Simulation summary

| Crystal | Case | Functional | Remark | Base-10 logarithm of the NiAl(110)-to-SiO2 uptake rate ratio at 150 °C | Base-10 logarithm of the NiAl(110)-to-SiO2 uptake rate ratio at 250 °C | Base-10 logarithm of the NiAl(110)-to-SiO2 uptake rate ratio at 350 °C |
|---|---|---|---|---|---|---|
| bare (110) face of NiAl vs. amorphous SiO2 with 4.1 OH per nm² | initial uptake of tetrakis(ethylmethylamido)hafnium with no inhibitor, precursor supplied at 10 Pa | transition-state theory on optB88-vdW//r²SCAN+rVV10 (no better than guessing on published processes) | r2SCAN+rVV10 missed its lab check on sticking probabilities; first steps on ideal surfaces, not a film's selectivity; one patch of a glass that a learned potential made; the slab has a lower form; this approach missed its lab check on selectivity; uptake on NiAl(110) may be too high; uptake on SiO2 may be too high | 0.0 | 0.0 | 0.0 |